Simulation summary

HSE06 on r2SCAN geometries gives an O atom (bonded to 1 In, 2 Ga and 1 Zn; 2.67 Å from the defect) at an O vacancy holding two H (charge +2; as one H on metal and a hydroxyl; the missing O was bonded to 1 In, 1 Ga and 1 Zn; nearest metals Zn at 1.9 Å, Ga at 2.0 Å, In at 2.5 Å, Ga at 2.7 Å and Ga at 3.1 Å) in amorphous InGaZnO4 (remark: such values missed their lab check; a learned potential made the glass; the sign means little, as η is near 1) a C_Q(¹⁷O) of -1.76 MHz.